At the mBEEF level, TaPt2S3TeSe2 (space group Cm) (remark: doubtful: it includes the strain energy of another functional's geometry) shows an energy relative to the composition-weighted average of TaPt2S3Se3 and TaPt2S3Te3 in their Cm forms of -36.18 meV/atom.